crystal	system	functional	remark	result
amorphous oxide with a metal composition of In:Ga:Zn = 5:1:6	O atom (neighbours Zn at 1.91 Å (which has 4 O), Zn at 1.93 Å (4 O), In at 2.11 Å (4 O); 2.7 Å from the defect) at interstitial H (charge -1; as H on metal; nearest metals Zn at 1.7 Å, In at 1.9 Å, Zn at 2.2 Å, Zn at 3.3 Å and In at 3.5 Å)	r2SCAN ΔSCF	not checked against measurements; a learned potential made the glass; usually not the lowest form at this charge; without the cell's charged background, about 0.2 eV higher per unit of positive charge	core-level O 1s binding-energy shift (relative to its element's mean in the defect-free film) -0.36 eV
hexagonal lanthanum(III) oxide	Sc_La, charge 0, atom: O with 5 La at 2.51 to 2.75 Å and 1 Sc at 3.23 Å, 3.2 Å from the defect	PBEsol ΔSCF on r2SCAN geometries	such values missed their lab check	core-level O 1s binding-energy shift (relative to the same site in the perfect crystal) -0.17 eV; core-level O 1s binding-energy shift (relative to the mean over O's sites in the perfect crystal) -0.43 eV
SiO2/Si0.25Ge0.75(001) stack (unstrained substrate)	O atom (bonded to 2 Si at 1.64 to 1.65 Å with an angle of 157°; 3.5 Å from the defect's centre; 1.8 Å into the amorphous SiO2 from the interface) at a Ge dangling bond (backed by two Ge and one Si) (charge 0; spin moment 1 μB; 0.5 Å into the Si0.25Ge0.75 from the interface) in a stack	HSE06 ΔSCF	atoms' shifts narrowly missed their lab check; one small model of the interface; the alloy is an ordered stand-in; the mean of any spin-split line	core-level O 1s binding-energy shift (relative to the mean line inside the amorphous SiO2 without the defect) -0.50 eV
hydroxylated bixbyite Y2O3(111) substrate with 3.1 × 10¹⁴ bridging OH groups/cm²	O atom (in ClMoO2; bonded to Mo, and to Y of the surface) of reacted MoO2Cl2 (split into ClMoO2 (on O and Y) and Cl (on Y)), adsorbed at a surface density of 0.52 × 10¹⁴ per cm²	HSE06 ΔSCF on r2SCAN+rVV10 geometries	not checked against measurements; other products may be lower	core-level O 1s binding-energy shift (relative to O bonded to Mo in gaseous MoO2Cl2) -4.28 eV
non-crystalline InGaZnO4 formed by cooling at 3 kelvin per picosecond	O atom (neighbours Ga at 1.81 Å (which has 5 O), Ga at 1.83 Å (3 O), In at 2.17 Å (5 O); 3.46 Å from the defect) at an O vacancy holding one H (charge -1; as H on metal; the missing O was bonded to 3 Ga; nearest metals Ga at 1.7 Å, Ga at 2.0 Å, Ga at 2.2 Å, Ga at 3.0 Å and Zn at 3.3 Å)	HSE06 ΔSCF on r2SCAN geometries	not checked against measurements; a learned potential made the glass; metals trap two of the electrons, and in HSE06 such forms are almost never as stable as charge +1; without the cell's charged background, about 0.2 eV higher per unit of positive charge	core-level O 1s binding-energy shift (relative to its element's mean in the defect-free film) -0.14 eV
a-SiO2/a-InGaZnO4 stack (model 2)	O atom (bonded to 1 H at 0.97 Å, 1 Zn at 1.94 Å and 1 In at 2.15 Å; bonded to the added H; 1.8 Å into the amorphous InGaZnO4 from the interface) at Cu on Ga's site with added H (charge -1; 3.7 Å into the amorphous InGaZnO4 from the interface) in a stack	r2SCAN ΔSCF on HSE06 geometries	atoms' shifts narrowly missed their lab check; one small model of the interface; includes a wider rearrangement of the stack; a lower structure may be missing	core-level O 1s binding-energy shift (relative to the same atom without the defect) 1.32 eV
(101)-oriented α-cristobalite SiO2 with a single-silanol surface concentration of 4.9 × 10¹⁴ cm⁻²	O atom (in BrHOSb; bonded to H and Sb; accepting an H bond from O, donating an H bond to O) of the adsorbed product of the step O-SbBr2* + H2O → O-SbBr(OH)* + HBr (earlier: SbBr3 binds at O-H and loses Br as HBr), adsorbed at a surface density of 0.61 × 10¹⁴ per cm²	PBEsol ΔSCF on r2SCAN+rVV10 geometries	not checked against measurements; the product may have lower forms; less sure, as electrons probably drifted into a level that the hole pulls down	core-level O 1s binding-energy shift (relative to O bonded to 2 H in gaseous H2O) -2.05 eV
HfO2/SiO2 on Si0.75Ge0.25(001) pseudomorphically strained to Si	added O atom (bonded to 1 H at 0.96 Å and 1 Si at 1.67 Å with an angle of 114°; 0.1 Å into the amorphous SiO2 from the Si0.75Ge0.25/SiO2 interface at the channel's upper face) at an O vacancy with added H and OH (charge 0; 0.2 Å into the amorphous SiO2 from the Si0.75Ge0.25/SiO2 interface at the channel's upper face) in a stack	HSE06 ΔSCF	atoms' shifts narrowly missed their lab check; one small model of the interface; the alloy is an ordered stand-in	core-level O 1s binding-energy shift (relative to the mean line inside the amorphous SiO2 on the channel's upper face without the defect) -0.02 eV